Computed values

crystal; space group; case; method; cleavage energy [J/m²]
monoclinic VTe2; C2/m; sheet, 1 layer; r²SCAN+D3(BJ); 0.46
VOF2; Imm2, orthorhombic; atomically thin sheet, 3 layers; BEEF-vdW; 0.23